Calculated properties

HSE gives a CrNb(110) slab [Pm3̄m, #221] (4.3 Å film) (remark: doubtful: it includes the strain energy of another functional's geometry) an E_surf of 1.7 J/m2.
HISS predicts that a L21 InPd₂Sc(110) slab (4.6 Å film) (remark: doubtful: it includes the strain energy of another functional's geometry) has an E_surf of 1.2 J/m2.
PET-OMAD-S (machine-learned potential) gives the (11-20) surface of AgCl [R3m] (8.4 Å film) an E_surf of 0.1 J/m2.
GGA-PBEsol predicts that a Ta₂SrO₆(112̄0) slab [P3̄1m, #162] (5.3 Å film) has an E_surf of 0.8 J/m2.
r²SCAN gives a Zn₂MgN₂(101̄1) slab [P3̄m1, #164] (5.1 Å film) an E_surf of 1.1 J/m2.
r²SCAN predicts that a BiNiTe(112̄0) slab [P3m1, #156] (8.0 Å film) has an E_surf of 0.6 J/m2.
r²SCAN gives an In₃CuIr₂Mg₃(101̄0) slab [P6̄2m, #189] (6.6 Å film) an E_surf of 1.3 J/m2.
r²SCAN predicts that an YLaGeSe(112̄0) slab [R3m, #160] (4.2 Å film) has an E_surf of 1.0 J/m2.
GGA-PBEsol gives a SnCdYb(101̄0) slab [P6̄2m, #189] (6.5 Å film) an E_surf of 1.1 J/m2.
vdW-DF3-opt2 gives an In₂CuAgS₄(100) slab [I4̄2m, #121] (8.5 Å film) (remark: doubtful: it includes the strain energy of another functional's geometry) an E_surf of 1.0 J/m2.
HISS+SOC predicts that a Sn₃La₄Sr₂O₂(101) slab [I4/mmm, #139] (9.7 Å film) (remark: doubtful: it includes the strain energy of another functional's geometry) has an E_surf of 0.7 J/m2.
MACE-MPA-0 (machine-learned potential) predicts that the (100) surface of La5SiTe4 [I4/m] (10.0 Å film) has an E_surf of 0.7 J/m2.
r²SCAN gives a ZnCd₂SeTe₂(010) slab [Cm, #8] (8.8 Å film) an E_surf of 0.3 J/m2.
SOGGA predicts that an Al₂CuSe₄(101) slab [I4̄2m, #121] (14.3 Å film) has an E_surf of 0.6 J/m2.
WC predicts that a LiNaO₂(112̄0) slab [P6₃/mmc, #194] (4.9 Å film) (remark: doubtful: it includes the strain energy of another functional's geometry) has an E_surf of 0.9 J/m2.
r2SCAN+SOC predicts that a PtTe₅(100) slab [P2/m, #10] (15.3 Å film) (remark: doubtful: it includes the strain energy of another functional's geometry) has an E_surf of 0.2 J/m2.
HSE predicts that a MoV₃(010) slab [Cmcm, #63] (4.2 Å film) (remark: doubtful: it includes the strain energy of another functional's geometry) has an E_surf of 2.8 J/m2.
GAM predicts that a Co₂Ir(001) slab [C2/m, #12] (17.5 Å film) (remark: doubtful) has an E_surf of 2.4 J/m2.
GGA-PBEsol predicts that a SnPb₄Se₄Te(010) slab [Cm, #8] (6.5 Å film) has an E_surf of 0.5 J/m2.
r²SCAN gives an Al₃Rh₇(110) slab [C2/m, #12] (7.8 Å film) an E_surf of 2.3 J/m2.
r²SCAN gives an Al₄ScY₅(110) slab [P4/mmm, #123] (10.1 Å film) an E_surf of 1.2 J/m2.
GGA-PBEsol predicts that a Bi₂HgSn₂(100) slab [P4/mbm, #127] (4.3 Å film) has an E_surf of 0.3 J/m2.
HSE predicts that a Zr₄Hf₄Sc₃(110) slab [Immm, #71] (7.7 Å film) (remark: doubtful: it includes the strain energy of another functional's geometry) has an E_surf of 1.6 J/m2.
vdW-DF3-opt2 gives a TiHf₄N₅(001) slab [I4/m, #87] (8.9 Å film) (remark: doubtful: it includes the strain energy of another functional's geometry) an E_surf of 1.9 J/m2.